Formula; System; Theory; Bader effective charge of an individual N atom at a distance of 2.6 Å from the defect center [e]; Bader effective charge of an individual Si atom at a distance of 2.7 Å from the defect center [e]; Bader effective charge of an individual Si atom at a distance of 2.8 Å from the defect center [e]; Bader effective charge of an individual N atom at a distance of 3.0 Å from the defect center [e]; Bader effective charge of an individual N atom at a distance of 3.1 Å from the defect center [e]; Bader effective charge of an individual Si atom at a distance of 3.2 Å from the defect center [e]
beta-silicon nitride; antisite nitrogen on the silicon sublattice, defect charge of -3; DFT (r2SCAN); -2.20; 3.06; 3.07; -2.32; -2.31; 3.07